Computed values

A freestanding 3.1-nm-thick (111)-oriented thin film of copper in Fm3̄m (slab of 15 atomic layers, ordered H adlayer (9 atoms/nm²) on the top surface, 300 K, transport along [12̄1]) was studied in PBEsol on rescaled r²SCAN geometries (remark: not checked against measurements), where its ballistic conductance per unit width equals 36.0 G₀/nm, its ballistic conductance per unit cross-sectional area equals 0.905 ×10¹⁵ S/m², its area-normalized ballistic conductance relative to bulk equals 0.796, its σ/σ_bulk (same constant τ) equals 0.602 and its ballistic conductance relative to the clean film along the same crystal direction equals 0.826.
A gadolinium dopant on an yttrium site in cubic yttrium oxide in Ia3̄ (at the 24d position, 6 × O at ⟨d⟩ = 2.28 Å, all Δμ = 0 relative to the elements) was studied in rev-vdW-DF2 with HSE06 band edges (remark: the guest's 4f shell is frozen; not checked against measurements), where its E_form (E_F at midgap) equals 0.40 eV and its lowest-formation-energy charge state at midgap equals 0.00 e.
The ligand transfer F* + BCl3 → Cl* + BFCl2, which hands Cl to the added Al atom (originally bonded to 5 F; already with 2 Cl in place of as many F) on α-AlF₃ (011̄2) surface with one additional AlF₃ unit on it (surface unit cell of 1.92 nm²) was studied in ωB97M-V//r²SCAN+rVV10 (remark: not checked against measurements), where its energy of adsorption before the reaction step (negative if bound) equals -1.11 eV.
Within r2SCAN meta-GGA, a defect pair of a gallium dopant on a silicon site and a sulfur dopant on an oxygen site in α-quartz silica in P3₂21 (in the q = -1 charge state) (remark: such values missed their lab check) is found to have an O 1s binding energy shift relative to defect-free bulk in the initial-state approximation (single atom 2.3 Å from the defect centre) of -1.95 eV, an O 1s binding energy shift relative to defect-free bulk in the initial-state approximation (single atom 2.4 Å from the defect centre) of -1.87 eV, an O 1s binding energy shift relative to defect-free bulk in the initial-state approximation (single atom 2.5 Å from the defect centre) of -1.76 eV, a Si 2p binding energy shift relative to defect-free bulk in the initial-state approximation (single atom 2.6 Å from the defect centre) of -1.01 eV, an O 1s binding energy shift relative to defect-free bulk in the initial-state approximation (single atom 3.1 Å from the defect centre) of -0.88 eV and a Si 2p binding energy shift relative to defect-free bulk in the initial-state approximation (single atom 3.2 Å from the defect centre) of -1.26 eV.
An O atom (bonded to 2 In and 1 Ga; 2.66 Å from the defect) at interstitial H (charge -1; as a hydroxyl; nearest metals Ga at 2.5 Å, In at 2.5 Å, Ga at 2.5 Å, Ga at 2.8 Å and In at 2.9 Å) in amorphous In-Ga mixed oxide with a molar In-to-Ga ratio of 1:5 was studied in r2SCAN meta-GGA (remark: such values missed their lab check; a learned potential made the glass; metals trap two of the electrons, and in HSE06 such forms are almost never as stable as charge +1), where its C_Q(¹⁷O) equals 6.16 MHz and its EFG tensor asymmetry equals 0.35.
AlN (wurtzite), Be content 8.33% and Ti content 8.33% of cation sites (fully relaxed, single Al₄₀Be₄Ti₄N₄₈ SQS) was studied in DFT (PBEsol) (remark: the same calculation in r2SCAN+rVV10 missed its lab check), where its high-frequency dielectric constant perpendicular to the c axis equals 5.02 and its ε_∞ parallel to c equals 5.45.
Within r2SCAN meta-GGA, a Ga atom (with a share of the trapped electrons; neighbours O at 1.89, 1.90 and 1.95 Å; nearest metal Zn at 2.42 Å; 1.75 Å from the defect) at an O vacancy (charge 0; the missing O was bonded to 1 In, 1 Ga and 1 Zn; nearest metals Zn at 1.7 Å, Ga at 1.7 Å, In at 2.5 Å, Ga at 2.6 Å and In at 2.9 Å) in InGaZnO₄ in the amorphous state (remark: a learned potential made the glass; includes a lasting rearrangement of the glass) is found to have a s-electron gain inside the atomic sphere vs. the same atom with no defect of 0.13.
Within r2SCAN meta-GGA, AlN (wurtzite), Ga content 16.7% and La content 16.7% of cation sites (fully relaxed, single Al₃₂Ga₈La₈N₄₈ SQS) is found to have an ε_11^S (static, ⊥ c) of 11.87 and a κ_33 (static, fixed strain) of 13.59.